First-principles data

A 2D sheet of S5 Se1 W3 was studied in DFT (PBE) (remark: doubtful: it includes the strain energy of another functional's geometry), where its energy of mixing from WSe2 and WS2 as such sheets equals -0.057 meV/atom. A sheet of WSeS was studied in DFT (PBEsol) (remark: doubtful: the cell and its end members may not have kept one structure), where its energy of mixing from WSe2 and WS2 as such sheets equals -1.278 meV/atom.